First-principles data

TiTaAuN in P-3m1, (0001) surface plane / GGA-PBEsol / surface energy 1.1 J/m2
Cu4Ga3AlTe8 in P-4m2 / r2SCAN+rVV10 / density 5.81 g/cm³ / energy above competing phases 8 meV/atom / cohesive energy 3.40 eV/atom
ZnS2 (zinc disulfide) in Pnnm, H interstitial (H_i) / the study of a defect (r2SCAN, against HSE06's band edges) / defect's formation energy in mid-gap, under the growth that favours it 1.26 eV
Zr5ZnSb3 in P6_3/mcm / r²SCAN / volume 21 Å³/atom
Ni3Cr4O9 in C2/c, (112) surface plane / r²SCAN / surface energy 1.6 J/m2
Ca15Eu(O2)16 in Cm / r²SCAN / density 3.62 g/cm³ / energy above competing phases 114 meV/atom / cohesive energy 4.67 eV/atom
Ba2CaH6 in Pnma / r2SCAN+rVV10 / formation energy -0.6 eV/atom
Mg2V4B9 in R-3m / r²SCAN / energy above competing phases 26 meV/atom / states at Fermi level 0.41 per eV per atom
Sc4Ir3Sn in P4/mmm / a learned potential, on a structure that the potential relaxed and DFT didn't / volume by a learned potential, on a structure that it relaxed and DFT didn't 17.65 Å³ per atom / formation energy by a learned potential, on a structure that it relaxed and DFT didn't -0.901 eV per atom / energy above rivals by a learned potential, on a structure that it relaxed and DFT didn't 99 meV per atom
TaNb2SnC2 in P63/mmc, (0001) surface, slab: large / RPBE / adsorption energy of CO by RPBE -2.11 eV
La3BiO in Pm-3m, (211) surface plane / r2SCAN+rVV10 / surface energy 1.0 J/m2
TiGe3O6 in R3 / HSE / theoretical band gap 2.5 eV